Calculated properties

NaGe28MoTe6Se24 [P1] by r²SCAN => shear modulus 20 GPa, Young's modulus 46 GPa
CoSc9Ga2Ta3Nb9O48 [P1] by r²SCAN => density 5.56 g/cm³, energy above competing phases 16 meV/atom, cohesive energy 6.83 eV/atom